Crystal	Symmetry	Case	Functional	Remark	Result
Cu1 Ni1	C2/m	-	EAM (force field)	-	highest zone-centre vibration of the computed cell 304.4 cm⁻¹
Al2 Te5	I4/m	-	PBEsol+D3(BJ)-ATM	-	highest zone-centre vibration of the computed cell 341.3 cm⁻¹
Au1 Co1 Na2 O4	Cm	(100)-plane biaxial strain: +1.5%	CHGNet 0.3.0+D3(BJ) (machine-learned potential)	doubtful: it relaxed to a cell whose proportions differ from the given one's by over 8%	highest zone-centre vibration of the computed cell 525.2 cm⁻¹; energy relative to the unstrained cell 1.500 meV/atom; mean in-plane stress, positive in tension 1.193 GPa
monteponite (cadmium monoxide)	-	-	HSE06+D3(BJ)	-	highest zone-centre vibration of the computed cell 453.5 cm⁻¹
Br1 H8 I1 N2	P4mm	-	rVV10	-	highest zone-centre vibration of the computed cell 3126 cm⁻¹; energy of mixing from H4NI and H4NBr in the P4/nmm structure 4.159 meV/atom
lanthanum yttriate	R-3	-	r2SCAN	-	highest zone-centre vibration of the computed cell 554.3 cm⁻¹
Ga3 In1 N5 Sc1	Imm2	-	SevenNet-0 (machine-learned potential)	-	highest zone-centre vibration of the computed cell 577.7 cm⁻¹
Bi3 Sb1 Te6	Cm	-	r²SCAN+D3(BJ)	-	highest zone-centre vibration of the computed cell 158.3 cm⁻¹; energy of mixing from Sb2Te3 and Bi2Te3 in the P-3m1 structure 1.564 meV/atom
Br6 Cs1 Li1 Sn1	P312	-	rev-vdW-DF2	-	highest zone-centre vibration of the computed cell 291.6 cm⁻¹
Ag1 In1 Se4 Sn1	I-4	-	PBEsol	-	highest zone-centre vibration of the computed cell 230.5 cm⁻¹
C1 Ti1 V1	P3m1	superlattice with a 1 + 1 repeat	GFN1-xTB (tight binding)	-	highest zone-centre vibration of the computed cell 445.5 cm⁻¹
wurtzite boron monoarsenide	P63mc	-	PBEsol	-	highest zone-centre vibration of the computed cell 722.1 cm⁻¹
Sr3Mg2As4	C2/m	-	r2SCAN	-	highest zone-centre vibration of the computed cell 286.8 cm⁻¹
As4 Bi1 O16 Sc3	P2	-	SevenNet-0 (machine-learned potential)	-	highest zone-centre vibration of the computed cell 828.8 cm⁻¹; energy of mixing from BiAsO4 and ScAsO4 in the Pbcn structure 16.17 meV/atom
Cl1 La1 Pb1 S2	P21/m	-	PBEsol	-	highest zone-centre vibration of the computed cell 278.6 cm⁻¹
Hg2 Pb1 S4 Zn1	I-42m	-	PET-MAD-S 1.6 (machine-learned potential)	-	highest zone-centre vibration of the computed cell 301.4 cm⁻¹; energy of mixing from PbHg3S4 and PbZn3S4 in the I-42m structure -16.23 meV/atom